First-principles data

## Sc2S3 (001) [Fddd] on a SrMg2As2 (0001) [P-3m1] substrate
r2SCAN+rVV10 results
W_sep: 0.748 J/m2
shortest film–substrate distance: 2.44 Å
dipole potential step across the interface: 0.481 eV

## Mo3Ga (111) [Pm-3n] on a BaMg2As2 (0001) [P-3m1] substrate
r2SCAN+rVV10 results
remark: this method failed a lab check: work of separation
W_sep: 2.19 J/m2

## BaMg2Bi2 (10-11) [P-3m1] on a HfO2 (110) [Fm-3m] substrate, coincidence cell 2
r2SCAN+rVV10 results
W_sep: 0.999 J/m2
shortest film–substrate distance: 1.97 Å
dipole potential step across the interface: 0.941 eV

## ZrN (100) [Fm-3m] on a ZrO2 (100) [Pca21] substrate
r2SCAN+rVV10 results
remark: this method failed a lab check: work of separation
W_sep: 2.04 J/m2

## Bi2Te2Se (0001) [R-3m] on a BaO (100) [Fm-3m] substrate
r2SCAN+rVV10 results
W_sep: 0.386 J/m2
shortest film–substrate distance: 3.37 Å
dipole potential step across the interface: 1.53 eV

## TbN (100) [Fm-3m] on a MnF2 (100) [P42/mnm] substrate
r2SCAN+rVV10 results
W_sep: 0.610 J/m2
shortest film–substrate distance: 2.37 Å
dipole potential step across the interface: -0.899 eV

## Ru(0001) on Al-ended LiAlO2(101) (γ-LiAlO2 structure)
r2SCAN+rVV10 results
remark: this method failed a lab check: a work of adhesion's change between two substrates
W_sep: 1.80 J/m2
adhesion energy Wad (capped at twice the metal's surface energy): 1.80 J/m2
wetting angle: 116 °

## HfGeO4 (001) [I41/a] on a K2PdCl4 (001) [P4/mmm] substrate
r2SCAN+rVV10 results
W_sep: 0.217 J/m2
shortest film–substrate distance: 2.78 Å
dipole potential step across the interface: 0.477 eV

## Bi2Ir2O7 (110) [Fd-3m] on an InAs (110) [F-43m] substrate
r2SCAN+rVV10 results
remark: this method failed a lab check: work of separation
W_sep: 1.02 J/m2

## MnF2 (100) [P42/mnm] on a Pb2O3 (10-1) [P21/c] substrate
r2SCAN+rVV10 results
W_sep: 1.06 J/m2
shortest film–substrate distance: 1.98 Å
dipole potential step across the interface: 0.732 eV

## Ag (111)/ilmenite-structured ZnTiO3 (0001)
r2SCAN+rVV10 results
remark: this method failed a lab check: a work of adhesion's change between two substrates
W_sep: 0.950 J/m2
adhesion energy Wad (capped at twice the metal's surface energy): 0.952 J/m2
wetting angle: 103 °

## P63/mmc InGaO3(11-20) on Pnnm FeAs2(101), fit 2
r2SCAN+rVV10 results
W_sep: 1.51 J/m2
shortest film–substrate distance: 1.90 Å
dipole potential step across the interface: -0.997 eV